DFT results

Calculations on ordered Ga0.25Al0.75P (No. 25) (+1.5% biaxial strain in the (100) plane) with GAM yield a cell volume per atom of 21 Å3/atom.
Calculations on Cu9Se8 (No. 225) with SevenNet-l3i5 (machine-learned potential) yield a cell volume per atom of 19 Å3/atom.